Simulation summary

When Ag6SbO6 in No. 163 is calculated with r2SCAN meta-GGA, the μ_0M_s is 0.063 T and the spin polarisation at the Fermi level is -88 %. We ran r2SCAN meta-GGA on Gd5Rh3 in No. 193 and found that its μ_0M_s is 2.26 T and its spin polarisation at the Fermi level is 37 %. When KSiF6 in No. 166 is calculated with r2SCAN meta-GGA, the μ_0M_s is 0.11 T and the spin polarisation at the Fermi level is -100 %.